Calculated properties

| Compound | System | Functional | Remark | Diagonal component of the surface stress tensor along the 5.04 Å cell edge (tension positive) [N/m] | Surface stress in the in-plane direction orthogonal to the 5.04 Å edge of the surface cell (positive values tensile) [N/m] | Absolute shear surface stress along the 5.04 Å lattice vector [N/m] |
|---|---|---|---|---|---|---|
| vacuum-separated HfO2 (010) slab containing 6 cation planes and constructed from the non-centrosymmetric orthorhombic structure (space group Pca2_1) | bulk P along [001], NH-substituted surfaces (2 O replaced per 26 Å² on each) | r²SCAN+rVV10 | not checked against measurements | -6.05 | -0.76 | 0.71 |